Simulation summary

Formula & Symmetry & Functional & Remark & Magnetic moment [μB per atom] & expt. \\
\hline
ZrTiInN & P-3m1 & HSE06 & - & 0.0 & - \\
full-Heusler AlCo₂Mn & - & r2SCAN & - & 1.0 & saturation moment per atom 1.01 μB (bulk) \\
HfGe16Si15S48 & P1 & r2SCAN+D4 & - & 0.0 & - \\
DyZrN2 & R-3m & r2SCAN & 4f moments left out & 0.0 & - \\
Co₂Nd₅O₁₂ & C2/m, #12 & r2SCAN & 4f moments left out; the magnetic order is undecided & 0.2 & - \\
C₂DyTa & R3̄m, #166 & r2SCAN & 4f moments left out & 0.0 & - \\
Cs₂Te₃ & Cmc2₁, #36 & r2SCAN+rVV10 & - & 0.0 & - \\
C₃Hf₄O & Cmmm, #65 & r2SCAN & - & 0.0 & - \\
O₆SeSr₃ & R3̄, #148 & r2SCAN & - & 0.0 & - \\
OSc₂Sn & Pnma, #62 & r2SCAN+rVV10 & - & 0.1 & - \\
CuGe₃Y₂ & Fmmm, #69 & r2SCAN & - & 0.0 & - \\
Cu₉Sn₄Sr & I4/mcm, #140 & r2SCAN & - & 0.0 & - \\